DFT results

Compound & Case & Functional & Remark & Kinetic energy of the transmitted H [eV] & Share of its energy that the transmitted H keeps [%] \\
\hline
clean Si(100) (p(2×2), buckled dimers) & one impact of a neutral 5 eV H atom, incident along the normal, on a line that passes 1.79 Å from Si at the top and 0.84 Å from Si 1.4 Å below the top, slab at 0 K & r²SCAN molecular dynamics & not checked against measurements; the total energy wasn't well conserved; the slab is thin for this impact; one trajectory, not a mean & 2.36 & 47.3 \\